Computed values

PBEsol run on TaNbP2 (tantalum niobium phosphide) (Imm2), under uniaxial strain of -0.5% in the [010] direction finished: maximum distance from P to its first-shell neighbors = 2.520 angstrom, avg. transverse strain ε_T = 0.161 %
PBE run on In4AlP5 (Imm2), at 6 GPa finished: maximum distance from P to its first-shell neighbors = 2.519 angstrom, volume strain ε_V = -7.481 %
PBE run on Sr2CP2Cl2 (C2/m), -1% biaxial strain in the (001) plane finished: maximum distance from P to its first-shell neighbors = 1.644 angstrom, ε_zz (z normal to the (001) plane) = 1.181 %
PBE+D3(BJ) run on GaB5N3P3 (Amm2), under 0.5 GPa pressure finished: maximum distance from P to its first-shell neighbors = 1.986 angstrom, volume strain ε_V = -1.758 %
PBEsol run on PbSnPF (Amm2), under 2 GPa pressure finished: maximum distance from P to its first-shell neighbors = 2.781 angstrom, volume strain ε_V = -4.477 %
PBE run on Ta2Nb4AsP5 (Cm), under uniaxial strain of -0.5% in the [001] direction finished: maximum distance from P to its first-shell neighbors = 2.566 angstrom, avg. transverse strain ε_T = 0.178 %
r²SCAN run on In4PO4I (C2/m), under uniaxial strain of +2% in the [100] direction finished: maximum distance from P to its first-shell neighbors = 2.657 angstrom, avg. transverse strain ε_T = -0.626 %
r2SCAN+D3(BJ) run on BPS4 (I222) finished: maximum distance from P to its first-shell neighbors = 2.038 angstrom
PBEsol run on TaNb3P4 (tantalum niobium phosphide) (C2), under uniaxial strain of -2% in the [100] direction finished: maximum distance from P to its first-shell neighbors = 2.531 angstrom, avg. transverse strain ε_T = 0.514 %
PBEsol run on In2Ga2AlP5 (indium gallium aluminum phosphide) (Cm), -1% biaxial strain parallel to (010) finished: maximum distance from P to its first-shell neighbors = 2.531 angstrom, ε_zz (z normal to the (010) plane) = 0.671 %
PBEsol run on In7P4As3 (Cm), +1.2% biaxial strain parallel to (001) finished: maximum distance from P to its first-shell neighbors = 2.577 angstrom, ε_zz (z normal to the (001) plane) = -0.800 %
PBEsol run on InGaPSb (Pmm2) finished: maximum distance from P to its first-shell neighbors = 2.569 angstrom